ZnO, Na dopant on a Zn site adjacent to a S dopant on an O site, charge 0, spin 1/2, about C3v symmetry, nucleus: Zn with 3 O at 1.93 to 1.96 Å and 1 S at 2.28 Å, 2.28 Å from the atom with the most spin, mean of 3 alike by DD-PBE0 on HSE06 geometries (remark: this charge is never the stable one; the isotropic part lacks core polarization) -> isotropic ⁶⁷Zn hyperfine coupling a -12.4 MHz, axial ⁶⁷Zn hyperfine coupling b (A∥ = a + 2b) -1.39 MHz
N solute at the CSL-matched Cu(111)‖Ti(0001) interface, A = 0.66 nm² per solute, coincidence lattice of 4:3 surface meshes, azimuthal rotation 30°, Ti strained by -0.6% and -0.6% by r²SCAN (remark: not checked against measurements; an idealized interface, with no sites tried inside the Ti; a lower, rearranged form isn't counted; the conductor would break within itself first) -> free-surface segregation energy from an interstitial site in bulk Cu (negative if bound) (solute on the Ti fracture surface) -4.90 eV
amorphous indium gallium oxide with an atomic In:Ga ratio of 2:1, In atom (with a share of the trapped electrons; neighbours O at 2.14, 2.19, 2.30, 2.31 and 2.33 Å; nearest metal Ga at 2.73 Å; 1.95 Å from the defect) at an O vacancy holding one H (charge -1; as H on metal; the missing O was bonded to 2 In and 1 Ga; nearest metals Ga at 1.6 Å, In at 1.9 Å, In at 2.4 Å, In at 3.1 Å and Ga at 3.1 Å) by LAK ΔSCF on r2SCAN geometries (remark: not checked against measurements; a learned potential made the glass; metals trap two of the electrons, and in HSE06 such forms are almost never as stable as charge +1; without the cell's charged background, about 0.2 eV higher per unit of positive charge) -> core-level In 3d binding-energy shift (relative to its element's mean in the defect-free film) -0.36 eV
Si dangling bond (backed by two Si and one O) with added F near the interface of SiO2 on Si0.75Ge0.25(001) strained to Si, 0.8 Å from interface 2 on the Si₀.₇₅Ge₀.₂₅ side by HSE06 (remark: one site in one model; the site was built around H, so may be tight; a lower structure may be missing; not checked against measurements) -> binding energy (positive if bound) relative to a free F atom (charge 0 before and after) 5.63 eV, binding energy (positive if bound) relative to a free F atom (Fermi level at the VBM of Si0.75Ge0.25) 5.31 eV, binding energy (positive if bound) relative to a free F atom (Fermi level at mid-gap of Si0.75Ge0.25) 5.63 eV, binding energy (positive if bound) relative to a free F atom (Fermi level at the CBM of Si0.75Ge0.25) 5.63 eV
Pd at the coincidence interface of Cu(001) with TiN(001), one solute atom per 0.83 nm², matched at 13:9 surface cells, rotated by 33.7°, TiN strained by 1.5% and 1.5% by RPBE (remark: the same calculation in r2SCAN missed its lab check; an idealized interface, with no sites tried inside the TiN) -> Rice-Wang change in the work of separation per solute atom (negative if embrittling) (solute on the Cu fracture surface) 0.25 eV
molybdenite (MoS₂) (space group P6₃/mmc), Nb dopant on a Mo site, 2H polytype, experimental lattice constants, charge state -1 by r²SCAN -> Bader charge of S (mean over 6 atoms 2.4 Å from the defect's centre) -0.71 e, Bader charge of Mo (mean over 6 atoms 3.2 Å from the defect's centre) 1.22 e, Bader charge of S (mean over 3 atoms 4.0 Å from the defect's centre) -0.64 e
amorphous In-Ga-Zn oxide (In:Ga:Zn = 3:1:1), O atom (bonded to 3 In and 1 Ga; 2.74 Å from the defect) at interstitial H (charge +1; as a hydroxyl; nearest metals In at 2.5 Å, Ga at 2.6 Å, In at 2.7 Å, In at 2.7 Å and In at 2.7 Å) by LAK on r2SCAN geometries (remark: such values missed their lab check; a learned potential made the glass) -> quadrupole coupling C_Q of ¹⁷O 2.22 MHz
3C-SiC (space group F4̄3m), Au dopant on a Si site, 3C polytype, charge 0, spin 3/2, about Td symmetry, nucleus: Au with 4 C at 2.12 to 2.13 Å, part of the defect and with the most spin by HSE06 -> net spin on the atom (in its Voronoi cell) 0.589 electrons, net s spin on the atom (in its PAW sphere) -0.021 electrons, net p spin on the atom (in its PAW sphere) 0.250 electrons, net d spin on the atom (in its PAW sphere) 0.316 electrons
Si (space group Fd-3m), Ir on Si's site at the perfect 60° dislocation, Burgers vector 1/2⟨110⟩, line along ⟨110⟩, glide plane (111), core structure: glide set, with a 5/7 ring and its core atoms paired along the line, one defect per 15.4 Å of line by dielectric-dependent r2SCAN hybrid on r2SCAN geometries (remark: the same calculation in r2SCAN missed its lab check) -> binding energy to the dislocation (positive if they attract, Fermi level at mid-gap, charge -1 at the core and +1 in the bulk) 1.08 eV
SiO₂(101) (α-cristobalite, 4.9 single silanols/nm²), band of the Hf-O stretch of O bonded to Al and Hf (mixed with the Al-O stretch of O bonded to Al and Hf; one mode per cell) at the reacting site after the step Al-O-H* + HfCl4 → Al-O-HfCl3* + HCl (earlier: AlMe3 monomer binds at O-H and loses Me as CH4, then H2O replaces the grafted group's Me with OH, releasing CH4 (twice)), lateral cell size 1.6 nm² by r2SCAN+rVV10 (remark: not checked against measurements; the product may have lower forms) -> infrared intensity (per cell, field normal to the surface) 22 km/mol
amorphous Ga-Zn oxide (Ga:Zn = 5:1), O atom (neighbours Ga at 1.85 Å (which has 4 O), Ga at 1.96 Å (4 O), Zn at 2.01 Å (4 O), Ga at 2.25 Å (5 O); 3.12 Å from the defect) at an O vacancy (charge +2; the missing O was bonded to 1 Ga and 2 Zn; nearest metals Ga at 2.3 Å, Zn at 2.9 Å, Ga at 2.9 Å, Zn at 2.9 Å and Ga at 3.3 Å) by r2SCAN with a full core hole (remark: such values missed their lab check; a learned potential made the glass) -> shift of the onset of the O K-edge absorption (relative to the same atom without the defect) -0.03 eV, shift of the centroid of the O K-edge absorption (relative to the same atom without the defect) 0.17 eV
freestanding (101)-oriented Hf₀.₅Zr₀.₅O₂ thin film 8 cation layers thick, cut from the ferroelectric orthorhombic Pca2_1 phase, c as the polar axis, Hf and Zr alternating plane by plane, 1 O removed from each face of the 37 Å² slab cell with 2 Cl added for each one by r2SCAN+rVV10 (remark: not checked against measurements; includes the effect of the field from its faces' net charge; it may have no barrier to the lower form; only metastable) -> excess energy per surface area (mean of both faces, relative to the crystal and free HCl and H2O at 0 K) 0.961 J/m², energy relative to the bulk monoclinic (P21/c) phase and free HCl and H2O at 0 K 314.7 meV per cation, energy above the lowest structure found for this film 58 meV per cation
Ti-doped orthorhombic Pbcn Hf₀.₅Zr₀.₅O₂ with 12.5% of cation sites doped, -2% biaxial strain relative to the polar phase's (001) plane, lowest-energy orientation for this phase, one Hf₁₄Zr₁₄Ti₄O₆₄ SQS cell by r2SCAN+rVV10 -> mean Bader charge of Ti 2.38 e, mean Bader charge of Hf 2.73 e, mean Bader charge of Zr 2.70 e, mean Bader charge of O -1.34 e
cuprite Cu₂O, N dopant on an O site adjacent to a Zn dopant on a Cu site, defect charge of 0 by r²SCAN -> Bader charge of Cu (mean over 3 atoms 2.3 Å from the defect's centre) 0.50 e, Bader charge of O (one atom 2.8 Å from the defect's centre) -1.14 e, Bader charge of Cu (mean over 6 atoms 3.2 Å from the defect's centre) 0.54 e, Bader charge of Cu (mean over 5 atoms 3.8 Å from the defect's centre) 0.55 e, Bader charge of O (mean over 2 atoms 4.1 Å from the defect's centre) -1.11 e, Bader charge of Cu (mean over 3 atoms 4.3 Å from the defect's centre) 0.55 e
amorphous oxide with a metal composition of In:Ga:Zn = 4:2:3, O atom (bonded to 2 In and 2 Zn; 3.19 Å from the defect) at an O vacancy holding one H (charge -1; as H on metal; the missing O was bonded to 2 In and 1 Ga; nearest metals In at 1.8 Å, In at 1.8 Å, Ga at 2.1 Å, In at 3.1 Å and Ga at 3.2 Å) by r²SCAN (remark: such values missed their lab check; a learned potential made the glass; it may ionize in a larger cell; metals trap two of the electrons, and in HSE06 such forms are almost never as stable as charge +1) -> quadrupole coupling C_Q of ¹⁷O -4.35 MHz, field-gradient asymmetry η 0.52
amorphous Ga-Zn oxide (Ga:Zn = 1:1), Zn atom (bonded to 4 O; 3.85 Å from the defect) at an O vacancy (charge +2; the missing O was bonded to 2 Ga and 1 Zn; nearest metals Zn at 1.5 Å, Ga at 2.1 Å, Ga at 2.9 Å, Zn at 3.1 Å and Ga at 3.3 Å) by r²SCAN (remark: such values missed their lab check; a learned potential made the glass; includes a lasting rearrangement of the glass) -> quadrupole coupling C_Q of ⁶⁷Zn -28.3 MHz, field-gradient asymmetry η 0.46